1. unsupported 6-cation-layer ZrO<sub>2</sub> (-111) slab cleaved from the monoclinic P21/c phase, with 2 H2O taken up on each face, doped with 1 Ge for Zr per 44 Å² cell, dopants in the middle layers: r2SCAN+rVV10 (remark: not checked against measurements; sensitive to the arrangement of H) absolute change on doping in the vacuum-level difference between the two faces 0.00 eV
2. a free-standing (-111) film of 6 cation layers cut from monoclinic (P21/c) ZrO2, with 2 H2O taken up on each face, doped with 2 N for O and 1 O vacancy per 44 Å² cell, dopants in the middle layers: LDA on r2SCAN+rVV10 geometries (remark: not checked against measurements; sensitive to the arrangement of H) absolute change on doping in the vacuum-level difference between the two faces 0.20 eV